First-principles data

decomposition of chemisorbed or physisorbed C₂H₂ to surface-bound CHC and H on Al/Ir-terminated IrAl(110) | harmonic transition-state theory on r²SCAN+rVV10//rev-vdW-DF2 (remark: the same calculation in rev-vdW-DF2 missed its lab check on barriers) | log10 of the forward rate constant in s⁻¹ (200 °C): -2.9 | log10 of the forward rate constant in s⁻¹ (300 °C): 0.1 | log10 of the forward rate constant in s⁻¹ (400 °C): 2.2 | log10 of the backward rate constant in s⁻¹ (300 °C, per site at unit coverages): 2.3 | log10 of the reaction probability per collision from the gas (300 °C): 0.0
NH₃(ads) → NH₂(ads) + H(ads) on Si-terminated PtSi(011) (axes b < a < c) | harmonic transition-state theory on rev-vdW-DF2 (remark: this method missed its lab check on barriers) | log10 of the forward rate constant in s⁻¹ (200 °C): 5.1 | log10 of the forward rate constant in s⁻¹ (300 °C): 6.3 | log10 of the forward rate constant in s⁻¹ (400 °C): 7.2 | log10 of the backward rate constant in s⁻¹ (300 °C, per site at unit coverages): -0.5 | log10 of the reaction probability per collision from the gas (300 °C): -0.2
reaction Si(CH3)2(N(C(CH3)(NCH3))(CH3))* → Me-amd* + Si(CH3)2* on Cu(111), Me-amd: N,N'-dimethylacetamidinate | harmonic transition-state theory on RPBE//rev-vdW-DF2 | log10 of the forward rate constant in s⁻¹ (200 °C): 6.6 | log10 of the forward rate constant in s⁻¹ (300 °C): 7.7 | log10 of the forward rate constant in s⁻¹ (400 °C): 8.5 | log10 of the backward rate constant in s⁻¹ (300 °C, per site at unit coverages): 7.7
reaction Ru(Me-amd)2(CO)2* + H* → Ru(Me-amd)(CO)2* + HMe-amd* on Ru(0001), HMe-amd: N,N'-dimethylacetamidine, Me-amd: N,N'-dimethylacetamidinate | harmonic transition-state theory on rev-vdW-DF2 (remark: this method missed its lab check on barriers; the saddle is only one stage's, and another may be higher; DFT didn't follow the whole path) | log10 of the forward rate constant in s⁻¹ (200 °C, per site at unit coverages): 6.2 | log10 of the forward rate constant in s⁻¹ (300 °C, per site at unit coverages): 7.6 | log10 of the forward rate constant in s⁻¹ (400 °C, per site at unit coverages): 8.6 | log10 of the backward rate constant in s⁻¹ (300 °C, per site at unit coverages): -2.0
reaction Rh(CH3NC(CH2)NCH3)(CO)2* → Rh(CO)2* + CH3NC(CH2)NCH3* on Si-terminated MnP-type RhSi(011) (axes b < a < c) | harmonic transition-state theory on r²SCAN+rVV10//rev-vdW-DF2 (remark: the same calculation in rev-vdW-DF2 missed its lab check on barriers) | log10 of the forward rate constant in s⁻¹ (200 °C): 9.8 | log10 of the forward rate constant in s⁻¹ (300 °C): 10.4 | log10 of the forward rate constant in s⁻¹ (400 °C): 10.8 | log10 of the backward rate constant in s⁻¹ (300 °C, per site at unit coverages): 7.6
the reaction CH3N(C)CH2CH(CH3)O* → CH3N(C)CH2CH(CH2)O* + H* on Ni(111) | harmonic transition-state theory on RPBE//rev-vdW-DF2 | log10 of the forward rate constant in s⁻¹ (200 °C): -1.4 | log10 of the forward rate constant in s⁻¹ (300 °C): 1.0 | log10 of the forward rate constant in s⁻¹ (400 °C): 2.8 | log10 of the backward rate constant in s⁻¹ (300 °C, per site at unit coverages): 7.3
reaction Co(iPr-dad)2* → Co(CH3CH(CH3)NCHCHNC(CH3)CH3)(iPr-dad)* + H* on Al/Co-terminated CoAl(110), iPr-dad: 1,4-diisopropyl-1,4-diazabutadiene | harmonic transition-state theory on r²SCAN+rVV10//rev-vdW-DF2 (remark: the same calculation in rev-vdW-DF2 missed its lab check on barriers; the energy of spin polarization is rev-vdW-DF2's; the program warned about an electronic state; the slab's lower magnetic state isn't used) | log10 of the forward rate constant in s⁻¹ (200 °C): 12.5 | log10 of the forward rate constant in s⁻¹ (300 °C): 12.6 | log10 of the forward rate constant in s⁻¹ (400 °C): 12.7
decomposition of chemisorbed or physisorbed CH₂CNCH₂ to surface-bound CH₂NCCH and H on Ni/Si-terminated NiSi(111) | harmonic transition-state theory on rev-vdW-DF2 (remark: this method missed its lab check on barriers; the surface itself rearranges) | log10 of the forward rate constant in s⁻¹ (200 °C): 4.7 | log10 of the forward rate constant in s⁻¹ (300 °C): 6.2 | log10 of the forward rate constant in s⁻¹ (400 °C): 7.2
SiFN(CH₃)₂(ads) → N(CH₃)₂(ads) + SiF(ads) on Si-terminated t-MoSi₂(112) | harmonic transition-state theory on optB88-vdW//rev-vdW-DF2 (remark: the same calculation in rev-vdW-DF2 missed its lab check on barriers; the surface itself rearranges) | log10 of the forward rate constant in s⁻¹ (200 °C): 11.0 | log10 of the forward rate constant in s⁻¹ (300 °C): 11.4 | log10 of the forward rate constant in s⁻¹ (400 °C): 11.7 | log10 of the backward rate constant in s⁻¹ (300 °C, per site at unit coverages): 11.5
decomposition of chemisorbed or physisorbed C₂H₆ to surface-bound C₂H₅ and H on Co/Si-terminated CoSi₂(110) | harmonic transition-state theory on r²SCAN+rVV10//rev-vdW-DF2 (remark: the same calculation in rev-vdW-DF2 missed its lab check on barriers) | log10 of the forward rate constant in s⁻¹ (200 °C): 2.3 | log10 of the forward rate constant in s⁻¹ (300 °C): 3.9 | log10 of the forward rate constant in s⁻¹ (400 °C): 5.0 | log10 of the backward rate constant in s⁻¹ (300 °C, per site at unit coverages): 4.6 | log10 of the reaction probability per collision from the gas (300 °C): -7.7
the reaction MoO(HCl)NCl* → MoONCl* + HCl* on Mo/N-terminated β-Mo2N(001) | harmonic transition-state theory on optB88-vdW//rev-vdW-DF2 (remark: the same calculation in rev-vdW-DF2 missed its lab check on barriers; a bond is so stretched that an adsorbate may be little more than its pieces) | log10 of the forward rate constant in s⁻¹ (200 °C): 9.4 | log10 of the forward rate constant in s⁻¹ (300 °C): 10.0 | log10 of the forward rate constant in s⁻¹ (400 °C): 10.5
CCCC(a) → CCC(a) + C(a) on a tetragonal WSi₂(112) slab terminated by Si | harmonic transition-state theory on rev-vdW-DF2 (remark: this method missed its lab check on barriers; the surface itself rearranges; the barrier may be too low, as DFT didn't follow the whole path; the barrier may be far too high, as the path may not begin at the reactant's lowest pose) | log10 of the forward rate constant in s⁻¹ (200 °C): -2.8 | log10 of the forward rate constant in s⁻¹ (300 °C): 0.2 | log10 of the forward rate constant in s⁻¹ (400 °C): 2.3 | log10 of the backward rate constant in s⁻¹ (300 °C, per site at unit coverages): 1.8